[DFT-PBEsol] Co2Ni2AlSn in Pmc21: formation energy = -0.2 eV/atom